Nb₂VMoC₄ [R3m]
functional: SevenNet-l3i5 (machine-learned potential)
formation energy from the elements: -0.35 eV per atom

SrSn₄Se₂S₃ [Immm]
functional: PET-OMAD-S (machine-learned potential)
formation energy from the elements: -0.77 eV per atom